First-principles data

When a (11-20)-oriented surface of CdAl4As4Se (No. 160) (terminated by CdAl4As4Se over CdAl4As4Se) is calculated with r²SCAN, the surface energy is 0.71 J/m².
When a (10-10)-oriented surface of LaInTeO6 (No. 163) (terminated by In (out of InTeO2) over 2 O, TeO2 (out of InTeO2) and 2 O) is calculated with r²SCAN, the surface energy is 1.18 J/m².
When the (001) surface of Lu5Ru2O12 (C2/m) (ending in half a plane of Ru over 2 O) is calculated with r²SCAN, the surface energy is 1.52 J/m².
We ran r²SCAN on a (041)-oriented surface of TmOsB4 (No. 55) (terminated by 2 B over B) and found that its surface energy is 2.32 J/m².
When a (010)-oriented surface of LuMoO4Br (No. 2) (terminated by OBr over LuO) is calculated with r²SCAN, the surface energy is 0.39 J/m².
We ran r²SCAN on a (001)-oriented surface of W3O7(PO4) (No. 19) (terminated by O over P, O, O, O, W, O, O, WO, O, O, O, W, O, O, W, O, O, O, WO, O, O, W, O, O, O, P, O, O, P, O, O, O, W, O, O, WO, O, O and WO) and found that its surface energy is 0.96 J/m².
We ran r2SCAN+rVV10 on the (111) surface of Y2MgSe4 (Fd-3m) (ending in half a plane of Y over Mg) and found that its surface energy is 0.83 J/m².
When a (100)-oriented surface of C5H9ErN2O8 (No. 20) (terminated by half a plane of H6C4 over 2 H) is calculated with r2SCAN+rVV10, the surface energy is 0.33 J/m².
We ran r²SCAN on the (001) surface of CaAg2IrF8 (P2/m) (ending in half a plane of Ag over F) and found that its surface energy is 0.55 J/m².
When the (20-1) surface of La3ONSe2 (C2/m) (ending in O over La) is calculated with r²SCAN, the surface energy is 0.47 J/m².
When a (011)-oriented surface of BaSbSe2F (No. 2) (terminated by Ba over Se) is calculated with r2SCAN+rVV10, the surface energy is 0.38 J/m².
When a (111)-oriented surface of Sr3CaCu4O8 (No. 47) (terminated by half a plane of SrO over CuO, SrO, CuO and CaO) is calculated with r²SCAN, the surface energy is 1.14 J/m².
When a (10-1)-oriented surface of Sr3Si4P6 (No. 11) (terminated by SrSi over 2 P) is calculated with r²SCAN, the surface energy is 0.69 J/m².
When the (130) surface of Sr2MnZrS5 (Cmc21) (ending in 2 S over S) is calculated with r²SCAN, the surface energy is 0.64 J/m².
We ran r²SCAN on a (100)-oriented surface of NbCoIrZn (No. 216) (terminated by half a plane of CoIr over NbZn) and found that its surface energy is 2.82 J/m².
When a (001)-oriented surface of Bi2MgO4 (No. 12) (terminated by O over Bi) is calculated with r²SCAN, the surface energy is 0.25 J/m².